Calculated properties

r2SCAN predicts that Ta substituting for V in Mg2VRh5B2 [P4/mbm] (1 in 4) has a unit cell dimension a of 9.421 Å, a unit-cell edge length c of 2.902 Å, a mean distance between the dopant and its 10 nearest neighbours of 2.678 Å and a ΔV_atom/V_atom of 1.334 %.